{"compound": "ordered Hf0.5Ti0.5TaN2", "space_group": "P2/m", "method": "r2SCAN", "cell volume per atom [A^3/atom]": 11}
{"compound": "CoNiTe4", "space_group": "P-3m1", "system": "2/2 superlattice", "method": "PBE", "remark": "doubtful: it includes the strain energy of another functional's geometry", "enthalpy of formation [eV atom⁻¹]": -0.2}
{"compound": "In3Ga3P5As", "space_group": "Cm", "system": "2/2 superlattice", "method": "PBE", "cell volume per atom [A^3/atom]": 24}
{"compound": "ordered ZrGe0.5Si0.5O4", "space_group": "I-4", "method": "rSCAN", "remark": "doubtful: it includes the strain energy of another functional's geometry", "enthalpy of formation [eV atom⁻¹]": -3.1}